{"compound": "monoclinic Zr4MnPdP2", "space_group": "Pm, No. 6", "method": "r2SCAN", "formation energy [eV/atom]": -0.95}
{"compound": "triclinic C6H5BrN2", "space_group": "P-1, No. 2", "method": "rVV10", "formation energy [eV/atom]": -0.10}
{"compound": "Cr4AgZnSe8", "space_group": "F-43m", "method": "HSE06", "formation energy [eV/atom]": -0.77}
{"compound": "hexagonal W2Zr3N5", "space_group": "P-6m2, No. 187", "method": "PET-OMat-S (machine-learned potential)", "formation energy [eV/atom]": -1.04}
{"compound": "monoclinic CaMg5GaSn", "space_group": "C2/c, No. 15", "method": "r2SCAN+D3(BJ)-ATM", "formation energy [eV/atom]": -0.23}
{"compound": "RhNiCu2Al4", "space_group": "Immm", "method": "r2SCAN", "formation energy [eV/atom]": -0.59}
{"compound": "rhombohedral YZnPTe", "space_group": "R-3m, No. 166", "method": "LDA", "remark": "doubtful: it includes the strain energy of another functional's geometry", "formation energy [eV/atom]": -0.86}
{"compound": "Hf2CN", "space_group": "Pmm2", "method": "HSE06", "remark": "doubtful: it includes the strain energy of another functional's geometry", "formation energy [eV/atom]": -1.57}